Simulation summary

| crystal | system | method | remark | result |
|---|---|---|---|---|
| unsupported 5-cation-layer ZrO₂ (1̄11) slab cleaved from the monoclinic P21/c phase | with 6 adsorbed H₂O per face in a 44 Å² surface unit cell | LDA on r2SCAN+rVV10 geometries | not checked against measurements | energy relative to the bulk monoclinic (P21/c) phase and free H2O at 0 K -417.3 meV per cation |
| a free-standing (111) film of 5 cation layers cut from monoclinic (P21/c) HfO2 | with 4 H2O taken up on each face per 49 Å² cell | r2SCAN+rVV10 | not checked against measurements | energy relative to the bulk monoclinic (P21/c) phase and free H2O at 0 K -47.2 meV per cation |
| freestanding (100)-oriented Hf₀.₅Zr₀.₅O₂ thin film 2 cation layers thick, cut from the ferroelectric orthorhombic Pca2_1 phase | polar along c, Hf and Zr ordered in alternate layers, after adsorption of 2 H₂O on each face of the 26 Å² cell | PBEsol on r2SCAN+rVV10 geometries | not checked against measurements | energy relative to the bulk monoclinic (P21/c) phase and free H2O at 0 K -94.3 meV per cation; energy of the crystal that it was cut from relative to the bulk monoclinic (P21/c) phase 55.2 meV per cation |